Simulation summary

diffusive transport of tungsten along the Σ3[1-10](111) symmetric tilt GB in iridium (fcc) | GGA-PBEsol (remark: the same calculation in r2SCAN missed its lab check) | segregation energy from the energetically most favorable site in bulk iridium (negative if exothermic) -0.08 eV